{"formula": "bis(hexafluoroacetylacetonato)copper adsorbed on bare Cu(111)", "case": "non-dissociative adsorption, θ = 0.67 nm⁻²", "xc": "r2SCAN+rVV10", "remark": "partly dissociated, with a bond stretched by over 18%", "min d(Cu–Cu) (adsorbate–substrate) [Å]": 2.37, "length of the shortest adsorbate-to-surface O-Cu bond [Å]": 2.02, "largest change in copper-oxygen bond length on adsorption [Å]": 2.561, "largest change in carbon-fluorine bond length on adsorption [Å]": 0.016, "largest change in C-C bond length on adsorption [Å]": 0.015}